Calculated properties

Calculations on a C atom (in CH3; bonded to 3 H, and to Al and 2 Ru of the surface) of reacted Pt(MeCp)Me3 (split into C8H12Pt (on Al and Ru), CH3 (on Al and Ru) and H (on Ru)) on bare RuAl (110) substrate (θ = 1.00 nm⁻²) with PBEsol ΔSCF on r²SCAN+rVV10 geometries (remark: not checked against measurements; other products may be lower) yield a C 1s BE shift (adsorbate-free surface WF added, ref. C bonded to 3 H and Pt in MeCpPtMe3 gas) of -0.38 eV.

Calculations on a C atom (in C2H6O2Si; bonded to 3 H and O; one of 2 alike) of the adsorbed product of the step O-Si(nPr)(OMe)2* + H → O-Si(OMe)2* + C3H8 (earlier: Si(nPr)(OMe)3 binds at O-H and loses OMe as MeOH) on OH-terminated α-cristobalite SiO₂(101) bearing 4.9 single Si–OH groups per square nanometer (θ = 0.61 nm⁻²) with HSE06 ΔSCF on r²SCAN+rVV10 geometries (remark: not checked against measurements; the product may have lower forms) yield a core-level C 1s binding-energy shift (relative to C bonded to 3 H and O in gaseous Si(nPr)(OMe)3) of 0.13 eV.

With PBEsol ΔSCF on r²SCAN+rVV10 geometries, we obtain for a C atom (in C10H24N3W; bonded to N and 3 C; one of 2 alike) of reacted W(NtBu)2(NMe2)2 (split into C10H24N3W (on Ru) and C2H6N (on Ru)) on Ru(0001) (clean surface) (θ = 0.63 nm⁻²) (remark: not checked against measurements; other products may be lower) a core-level C 1s binding-energy shift (relative to C bonded to N and 3 C in gaseous W(NtBu)2(NMe2)2, after adding the adsorbate-free surface's work function) of 0.03 eV.

With r²SCAN ΔSCF on r²SCAN+rVV10 geometries, we obtain for a C atom (bonded to 3 H and N; one of 2 alike) of intact adsorbed HNMe2 on (2×2) phase of fcc-site O on Ir(111) at 1/4 ML coverage (θ = 0.98 nm⁻²) (remark: not checked against measurements) a core-level C 1s binding-energy shift (relative to C bonded to 3 H and N in gaseous HNMe2, after adding the adsorbate-free surface's work function) of -0.48 eV, an initial-state part of the C 1s shift (relative to C bonded to 3 H and N in gaseous HNMe2, after adding the adsorbate-free surface's work function) of 1.77 eV and a final-state (screening) part of the C 1s shift (relative to C bonded to 3 H and N in gaseous HNMe2, after adding the adsorbate-free surface's work function) of -2.25 eV.

Calculations on a C atom (bonded to 3 F and C) of intact adsorbed CF3COOH on Mo(110) surface with a 1/2 ML (2×1) oxygen overlayer in threefold sites (θ = 0.89 nm⁻²) with RPBE ΔSCF on r²SCAN+rVV10 geometries (remark: not checked against measurements; at best metastable, as a reacted form is lower) yield a C 1s CLS (reference: C bonded to 3 F and C in CF₃COOH gas, adsorbate-free surface WF added) of -1.78 eV.

With r²SCAN ΔSCF on r²SCAN+rVV10 geometries, we obtain for a C atom (in C2H5O; bonded to 3 H and C) of reacted EtOH (split into C2H5O (on Hf) and H (on O)) on clean m-HfO₂(001) (θ = 0.95 nm⁻²) (remark: not checked against measurements; the surface is metastable, as it has a lower form; other products may be lower) a core-level C 1s binding-energy shift (relative to C bonded to 3 H and C in gaseous EtOH) of -0.45 eV, an initial-state part of the C 1s shift (relative to C bonded to 3 H and C in gaseous EtOH) of 0.82 eV and a final-state (screening) part of the C 1s shift (relative to C bonded to 3 H and C in gaseous EtOH) of -1.27 eV.

Calculations on a C atom (in C4H8O; bonded to 3 H and C) of reacted butanal (inserted into a surface Si-Si bond) on chlorine-passivated Si(100)-2×1 surface with a single Cl on every dimer atom (θ = 0.85 nm⁻²) with r²SCAN ΔSCF on r²SCAN+rVV10 geometries (remark: not checked against measurements; other products may be lower) yield a core-level C 1s binding-energy shift (relative to C bonded to 3 H and C in gaseous butanal) of -0.85 eV, an initial-state part of the C 1s shift (relative to C bonded to 3 H and C in gaseous butanal) of 0.29 eV and a final-state (screening) part of the C 1s shift (relative to C bonded to 3 H and C in gaseous butanal) of -1.14 eV.

Calculations on a C atom (in CO; bonded to O, and to 3 Ta of the surface) of the adsorbed product of the step Ru(dmbd)(CO)3 → Ru(dmbd)(CO)2* + CO* (dmbd = 2,3-dimethylbutadiene) on Ta(110) (clean surface) (θ = 0.81 nm⁻²) with r²SCAN ΔSCF on r²SCAN+rVV10 geometries (remark: not checked against measurements; the product may have lower forms) yield a chemical shift ΔE_b of the C 1s photoelectron line, aligned to vacuum by adding the pre-adsorption work function and referred to C attached to O and Ru in gas-phase Ru(dmbd)(CO)₃ of -3.99 eV, an initial-state part of the C 1s shift (relative to C bonded to O and Ru in gaseous Ru(dmbd)(CO)3, after adding the adsorbate-free surface's work function) of -0.33 eV and a final-state (screening) part of the C 1s shift (relative to C bonded to O and Ru in gaseous Ru(dmbd)(CO)3, after adding the adsorbate-free surface's work function) of -3.66 eV.

With r²SCAN ΔSCF on r²SCAN+rVV10 geometries, we obtain for a C atom (in C9H24HfN3; bonded to 3 H and C; 2.9 Å above the adsorbate-free surface's top heavy atom) of the adsorbed product of the step Hf(NEtMe)4 → Hf(NEtMe)3* + NEtMe* on pristine (0001) facet of α-phase Al₂O₃ (θ = 0.73 nm⁻²) (remark: not checked against measurements; the product may have lower forms) a BE(C 1s) − BE(C 1s of C bonded to 3 H and one C in Hf(NEtMe)4 gas) of -1.17 eV, an initial-state part of the C 1s shift (relative to C bonded to 3 H and C in gaseous Hf(NEtMe)4) of -0.30 eV and a final-state (screening) part of the C 1s shift (relative to C bonded to 3 H and C in gaseous Hf(NEtMe)4) of -0.87 eV.

Calculations on a C atom (bonded to 3 H and C; one of 3 alike) of intact adsorbed AlEt3 on 4H-SiC(0001), with one OH on each top Si atom (coverage 1.02 per nm²) with PBEsol ΔSCF on r²SCAN+rVV10 geometries (remark: not checked against measurements; an idealized termination) yield a C 1s core-level shift with respect to C bound to 3 H and one C in gas-phase triethylaluminum of -1.65 eV.

With PBEsol ΔSCF on r²SCAN+rVV10 geometries, we obtain for a C atom (bonded to H and 2 C; one of 2 alike) of intact adsorbed thiophene on bare CoSi₂(111) slab whose topmost trilayer is Si–Co–Si (θ = 0.91 nm⁻²) (remark: not checked against measurements) a core-level C 1s binding-energy shift (relative to C bonded to H and 2 C in gaseous thiophene, after adding the adsorbate-free surface's work function) of -0.99 eV.

With r²SCAN ΔSCF on r²SCAN+rVV10 geometries, we obtain for a C atom (bonded to H, C and 2 Co) of intact adsorbed dicobalt hexacarbonyl tert-butylacetylene on Rh(111) (clean surface) (θ = 1.01 nm⁻²) (remark: not checked against measurements; at best metastable, as a reacted form is lower) a core-level C 1s binding-energy shift (relative to C bonded to H, C and 2 Co in gaseous CCTBA, after adding the adsorbate-free surface's work function) of -1.53 eV, an initial-state part of the C 1s shift (relative to C bonded to H, C and 2 Co in gaseous CCTBA, after adding the adsorbate-free surface's work function) of 0.55 eV and a final-state (screening) part of the C 1s shift (relative to C bonded to H, C and 2 Co in gaseous CCTBA, after adding the adsorbate-free surface's work function) of -2.08 eV.

Calculations on a C atom (bonded to 3 H and O) of intact adsorbed MeOH on Co(0001) (clean surface) (θ = 1.19 nm⁻²) with r²SCAN ΔSCF on r²SCAN+rVV10 geometries (remark: not checked against measurements) yield a core-level C 1s binding-energy shift (relative to C bonded to 3 H and O in gaseous MeOH, after adding the adsorbate-free surface's work function) of -1.15 eV, an initial-state part of the C 1s shift (relative to C bonded to 3 H and O in gaseous MeOH, after adding the adsorbate-free surface's work function) of 1.43 eV and a final-state (screening) part of the C 1s shift (relative to C bonded to 3 H and O in gaseous MeOH, after adding the adsorbate-free surface's work function) of -2.58 eV.

With HSE06 ΔSCF on r²SCAN+rVV10 geometries, we obtain for a C atom (bonded to H, O and 2 C) of intact adsorbed iPrOH on bare monoclinic ZrO2(-111) (coverage 0.75 per nm²) (remark: not checked against measurements) a core-level C 1s binding-energy shift (relative to C bonded to H, O and 2 C in gaseous iPrOH) of -0.43 eV.

With r²SCAN ΔSCF on r²SCAN+rVV10 geometries, we obtain for a C atom (bonded to 3 H and Ga, and to Ni of the surface) of intact adsorbed GaMe3 on clean NiSi(010) surface (indexed in Pnma with b as the shortest axis) (θ = 0.89 nm⁻²) (remark: not checked against measurements; the thin slab distorts; the surface is metastable, as it has a lower form; at best metastable, as a reacted form is lower) a ΔE_B(C 1s) relative to gas-phase TMGa (C bound to 3 H and Ga), with Φ of the adsorbate-free surface added to the adsorbate's E_B of -1.49 eV, an initial-state part of the C 1s shift (relative to C bonded to 3 H and Ga in gaseous GaMe3, after adding the adsorbate-free surface's work function) of 1.13 eV and a final-state (screening) part of the C 1s shift (relative to C bonded to 3 H and Ga in gaseous GaMe3, after adding the adsorbate-free surface's work function) of -2.62 eV.

Calculations on a C atom (bonded to H, N and C; one of 2 alike) of intact adsorbed pyridine on Cu(111) (clean surface) (θ = 1.14 nm⁻²) with RPBE ΔSCF on r²SCAN+rVV10 geometries (remark: not checked against measurements) yield a core-level C 1s binding-energy shift (relative to C bonded to H, N and C in gaseous pyridine, after adding the adsorbate-free surface's work function) of -1.40 eV.

Calculations on a C atom (in C6H17N2OZr; bonded to 3 H and C; one of 2 alike) of the adsorbed product of the step O-Zr(NEtMe)3* + H2O → O-Zr(NEtMe)2(OH)* + HNEtMe (earlier: Zr(NEtMe)4 binds at O-H and loses NEtMe as HNEtMe) on a-InGaZnO₄ functionalized with OH at 6.9 groups/nm² (θ = 0.86 nm⁻²) with r²SCAN ΔSCF on r²SCAN+rVV10 geometries (remark: not checked against measurements; one small patch, and a learned potential made the glass; the surface is metastable, as it has a lower form; the product may have lower forms) yield a core-level C 1s binding-energy shift (relative to C bonded to 3 H and C in gaseous Zr(NEtMe)4) of -0.45 eV, an initial-state part of the C 1s shift (relative to C bonded to 3 H and C in gaseous Zr(NEtMe)4) of 0.29 eV and a final-state (screening) part of the C 1s shift (relative to C bonded to 3 H and C in gaseous Zr(NEtMe)4) of -0.74 eV.